Calculated properties

According to transition-state theory with Eckart tunneling on ωB97M-V//ωB97X-D3(BJ), the gas-phase abstraction Ti(CH3CH(CH3)O)4 + H → Ti(CH3CH(CH3)O)3(CH3C(CH3)O) + H2 (remark: not checked against measurements) has a log10(k∞/cm³ molecule⁻¹ s⁻¹) at 100 °C of -12.4, a log10(k∞/cm³ molecule⁻¹ s⁻¹) at 200 °C of -12.0, a log10(k∞/cm³ molecule⁻¹ s⁻¹) at 300 °C of -11.7 and a log10(k∞/cm³ molecule⁻¹ s⁻¹) at 400 °C of -11.5.
According to transition-state theory with Eckart tunneling on r2SCAN-D4//ωB97X-D3(BJ), the gas-phase abstraction Cu(P(CH3)3)Cp + OH → Cu(P(CH2)(CH3)2)Cp + H2O (remark: not checked against measurements; in ωB97M-V at 300 °C it's limited by collisions, so only an upper bound; overstated, as the saddle lies below the reactants) has a log10(k∞/cm³ molecule⁻¹ s⁻¹) at 100 °C of -9.3, a log10(k∞/cm³ molecule⁻¹ s⁻¹) at 200 °C of -9.2, a log10(k∞/cm³ molecule⁻¹ s⁻¹) at 300 °C of -9.2 and a log10(k∞/cm³ molecule⁻¹ s⁻¹) at 400 °C of -9.1.
At the transition-state theory with Eckart tunneling on ωB97M-V//ωB97X-D3(BJ) level, the gas-phase reaction TaClF4 + HCl → TaCl2F3 + HF (remark: this method missed its lab check on rates) shows a log10(k∞/cm³ molecule⁻¹ s⁻¹) at 100 °C of -16.7, a log10(k∞/cm³ molecule⁻¹ s⁻¹) at 200 °C of -16.0, a log10(k∞/cm³ molecule⁻¹ s⁻¹) at 300 °C of -15.6 and a log10(k∞/cm³ molecule⁻¹ s⁻¹) at 400 °C of -15.2.
According to transition-state theory with Eckart tunneling on CCSD(T)//ωB97X-D3(BJ), the bimolecular gas-phase exchange WH2(O)F2 + BH3 → WH3(O)F + BH2F (remark: not checked against measurements; in ωB97M-V at 300 °C it's limited by collisions, so only an upper bound; overstated, as the saddle lies below the reactants; its basis overbinds saddles with such heavy atoms, so the barrier is probably too low) has a log10(k∞/cm³ molecule⁻¹ s⁻¹) at 100 °C of -9.2, a log10(k∞/cm³ molecule⁻¹ s⁻¹) at 200 °C of -9.2, a log10(k∞/cm³ molecule⁻¹ s⁻¹) at 300 °C of -9.1 and a log10(k∞/cm³ molecule⁻¹ s⁻¹) at 400 °C of -9.1.
According to transition-state theory with Eckart tunneling on CCSD(T)//ωB97X-D3(BJ), the gas-phase reaction of Rh(CH2CHCH2)(CO)2 with PH3 giving the oxidative-addition product RhH(CH2CHCH2)(PH2)(CO)2 (remark: the same calculation in ωB97M-V missed its lab check on rates; part of the path wasn't followed, so the barrier may be higher; may be far slower at low pressure; its basis overbinds saddles with such heavy atoms, so the barrier is probably too low) has a log10(k∞/cm³ molecule⁻¹ s⁻¹) at 100 °C of -19.2, a log10(k∞/cm³ molecule⁻¹ s⁻¹) at 200 °C of -18.0, a log10(k∞/cm³ molecule⁻¹ s⁻¹) at 300 °C of -17.2 and a log10(k∞/cm³ molecule⁻¹ s⁻¹) at 400 °C of -16.6.
At the transition-state theory with Eckart tunneling on r2SCAN-D4//ωB97X-D3(BJ) level, the gas-phase reaction Ru(acac)2(CO)2 + C6H5OH → Ru(OC6H5)(acac)(CO)2 + Hacac (second reactant: a molecular model of a phenolic hydroxyl; surface modeled: an oxidised carbon mask, or a resist; Hacac: acetylacetone (enol), acac: acetylacetonate) (remark: not checked against measurements; in ωB97M-V at 300 °C it's limited by the products' separation, so only an upper bound; the new group bends back onto the metal, which a surface may not allow) shows a log10(k∞/cm³ molecule⁻¹ s⁻¹) at 100 °C of -24.7, a log10(k∞/cm³ molecule⁻¹ s⁻¹) at 200 °C of -21.3, a log10(k∞/cm³ molecule⁻¹ s⁻¹) at 300 °C of -19.1 and a log10(k∞/cm³ molecule⁻¹ s⁻¹) at 400 °C of -17.6.
According to transition-state theory with Eckart tunneling on PBE0-D3(BJ)//ωB97X-D3(BJ), the gas-phase oxygen atom transfer reaction Pt(CH3)2(CO)2 + N2O → PtO(CH3)2(CO)2 + N2 (remark: the same calculation in ωB97M-V missed its lab check on rates; a far lower saddle may exist) has a log10(k∞/cm³ molecule⁻¹ s⁻¹) at 100 °C of -46.6, a log10(k∞/cm³ molecule⁻¹ s⁻¹) at 200 °C of -39.5, a log10(k∞/cm³ molecule⁻¹ s⁻¹) at 300 °C of -34.8 and a log10(k∞/cm³ molecule⁻¹ s⁻¹) at 400 °C of -31.4.
According to transition-state theory with Eckart tunneling on ωB97M-V//ωB97X-D3(BJ), the gas-phase ligand exchange NiCl2 + Si(CH3)3(N(CH3)2) → Ni(N(CH3)2)Cl + SiCl(CH3)3 (remark: not checked against measurements; the pair may be trapped as a complex) has a log10(k∞/cm³ molecule⁻¹ s⁻¹) at 100 °C of -19.5, a log10(k∞/cm³ molecule⁻¹ s⁻¹) at 200 °C of -18.6, a log10(k∞/cm³ molecule⁻¹ s⁻¹) at 300 °C of -17.9 and a log10(k∞/cm³ molecule⁻¹ s⁻¹) at 400 °C of -17.5.